Computed values

r²SCAN gives an O atom (bonded to 1 In and 2 Ga; 3.03 Å from the defect) at an O vacancy holding one H (charge -1; as H on metal; the missing O was bonded to 1 In and 2 Ga; nearest metals Ga at 1.6 Å, Ga at 1.8 Å, In at 2.3 Å, Zn at 3.2 Å and Zn at 3.2 Å) in InGaZnO<sub>4</sub> (amorphous, low density, 4.75 g/cm³) (remark: such values missed their lab check; a learned potential made the glass; metals trap two of the electrons, and in HSE06 such forms are almost never as stable as charge +1) a ¹⁷O quadrupolar coupling constant C_Q of 3.64 MHz and a quadrupolar asymmetry of 0.17.